DFT results

## Mg4Ge2Te3 (space group P63/mmc), (11-21) surface
r2SCAN+rVV10 results
work function Φ: 4.53 eV